Computed values

| Crystal | Symmetry | System | Theory | Result |
|---|---|---|---|---|
| W6Ag(11-20) slab | #148 | 11.9 Å film | r²SCAN | mean NN distance 2.686 Å; film thickness measured between the outermost atomic centers 10.85 Å; shortest interatomic distance 2.656 Å |
| IrPtNi2Al4(100) slab | #107 | 10.1 Å film | r²SCAN | mean NN distance 2.494 Å; film thickness measured between the outermost atomic centers 8.399 Å; shortest interatomic distance 2.374 Å |
| Nb4SnC2P(11-20) slab | #187 | 4.9 Å film | r²SCAN | mean NN distance 2.261 Å; film thickness measured between the outermost atomic centers 3.892 Å; shortest interatomic distance 2.072 Å |
| TaRh | P2/m | (001) surface, 18.1 Å film | r²SCAN | mean NN distance 2.681 Å; film thickness measured between the outermost atomic centers 16.05 Å; shortest interatomic distance 2.618 Å |
| Ta2Al3 | - | thin (100)-oriented layer, about 9 Å thick, with Ge for the outermost Al | PBEsol | mean NN distance 2.650 Å; thickness excluding van der Waals radii 8.359 Å; dNN between a substituted site and the rest of the film 2.646 Å |
| AgSbTe2 (silver antimony telluride) | #12 | (010) face, 8.6 Å film | r²SCAN | mean NN distance 2.796 Å; film thickness measured between the outermost atomic centers 6.798 Å; shortest interatomic distance 2.782 Å |
| FeCo3Ge(001) slab | #63 | 5.9 Å film | r²SCAN | mean NN distance 2.402 Å; film thickness measured between the outermost atomic centers 4.296 Å; shortest interatomic distance 2.346 Å |
| Mg4AuZn3(10-10) slab | #166 | 6.6 Å film | r²SCAN | mean NN distance 2.735 Å; film thickness measured between the outermost atomic centers 5.692 Å; shortest interatomic distance 2.612 Å |
| OsBiSe | P21/c | (010) surface, 9.6 Å film | r²SCAN | mean NN distance 2.506 Å; film thickness measured between the outermost atomic centers 8.422 Å; shortest interatomic distance 2.354 Å |
| LuB12 (lutetium dodecaboride) | #225 | (001) face, 11.1 Å film | r²SCAN | mean NN distance 1.755 Å; film thickness measured between the outermost atomic centers 9.748 Å; shortest interatomic distance 1.644 Å |
| Sc5TiAs6 | C2/m | (010) surface, 17.0 Å film | r²SCAN | mean NN distance 2.654 Å; film thickness measured between the outermost atomic centers 15.48 Å; shortest interatomic distance 2.578 Å |
| MgScHf(100) slab | #129 | 7.9 Å film | r²SCAN | mean NN distance 3.052 Å; film thickness measured between the outermost atomic centers 6.550 Å; shortest interatomic distance 2.868 Å |
| Ti3GaC(100) slab | #127 | 5.8 Å film | r²SCAN | mean NN distance 2.154 Å; film thickness measured between the outermost atomic centers 4.973 Å; shortest interatomic distance 1.951 Å |
| Co5Si(110) slab | #123 | 9.1 Å film | PBEsol | mean NN distance 2.318 Å; film thickness measured between the outermost atomic centers 7.825 Å; shortest interatomic distance 2.236 Å |
| LaZnPS | R-3m | (11-20) surface, 6.5 Å film | HSE06 | mean NN distance 2.564 Å; film thickness measured between the outermost atomic centers 5.136 Å; shortest interatomic distance 2.379 Å |
| Cu5GaAl2 | I4/mmm | (100) surface, 6.3 Å film | r²SCAN | mean NN distance 2.495 Å; film thickness measured between the outermost atomic centers 4.548 Å; shortest interatomic distance 2.484 Å |
| CaNi2Ga2 | I4/mmm | (100) surface, 4.1 Å film | r²SCAN | mean NN distance 2.480 Å; film thickness measured between the outermost atomic centers 2.756 Å; shortest interatomic distance 2.358 Å |
| V3CoNi2(101) slab | #123 | 9.8 Å film | r²SCAN | mean NN distance 2.429 Å; film thickness measured between the outermost atomic centers 8.760 Å; shortest interatomic distance 2.310 Å |
| Mn2Fe3Co2 | - | thin (110)-oriented layer, about 11 Å thick (on the ordered crystal's own axes), with Pd for the outermost Co | PBEsol | mean NN distance 2.362 Å; thickness excluding van der Waals radii 11.20 Å; dNN between a substituted site and the rest of the film 2.500 Å |
| AgGa4Al3(010) slab | #12 | 4.3 Å film | r²SCAN | mean NN distance 2.673 Å; film thickness measured between the outermost atomic centers 2.885 Å; shortest interatomic distance 2.597 Å |
| Ta5Mo(110) slab | #123 | 9.2 Å film | r²SCAN | mean NN distance 2.723 Å; film thickness measured between the outermost atomic centers 6.775 Å; shortest interatomic distance 2.663 Å |
| full-Heusler TiFe2Si(110) slab | - | 9.9 Å film | r²SCAN | mean NN distance 2.402 Å; film thickness measured between the outermost atomic centers 8.149 Å; shortest interatomic distance 2.337 Å |
| 14H polytype of lead diiodide | - | 2D sheet, 4 layers | r²SCAN+rVV10 | mean NN distance 3.237 Å |
| Sc2RhGeSi(001) slab | #12 | 8.4 Å film | r²SCAN | mean NN distance 2.571 Å; film thickness measured between the outermost atomic centers 6.557 Å; shortest interatomic distance 2.338 Å |
| TiCrIrZn(110) slab | #216 | 6.4 Å film | PBEsol | mean NN distance 2.498 Å; film thickness measured between the outermost atomic centers 4.608 Å; shortest interatomic distance 2.412 Å |
| Zr2Pd2AlSb(110) slab | #122 | 6.6 Å film | PBEsol | mean NN distance 2.603 Å; film thickness measured between the outermost atomic centers 4.662 Å; shortest interatomic distance 2.530 Å |
| Heusler DyPd2In(110) slab | - | 4.7 Å film | PBEsol | mean NN distance 2.753 Å; film thickness measured between the outermost atomic centers 2.822 Å; shortest interatomic distance 2.746 Å |
| Cd2SnGeP4 | I-4 | (100) surface, 5.8 Å film | r²SCAN | mean NN distance 2.378 Å; film thickness measured between the outermost atomic centers 5.439 Å; shortest interatomic distance 2.192 Å |
| Zr6FeCo5(010) slab | #65 | 20.0 Å film | r²SCAN | mean NN distance 2.720 Å; film thickness measured between the outermost atomic centers 18.19 Å; shortest interatomic distance 2.570 Å |
| Ca2GaAl2(010) slab | #12 | 4.5 Å film | r²SCAN | mean NN distance 2.787 Å; film thickness measured between the outermost atomic centers 2.864 Å; shortest interatomic distance 2.569 Å |
| NiCuZnAl(110) slab | #216 | 4.1 Å film | r²SCAN | mean NN distance 2.447 Å; film thickness measured between the outermost atomic centers 2.394 Å; shortest interatomic distance 2.415 Å |
| Sc2RhPd(110) slab | #123 | 9.0 Å film | r²SCAN | mean NN distance 2.719 Å; film thickness measured between the outermost atomic centers 6.920 Å; shortest interatomic distance 2.614 Å |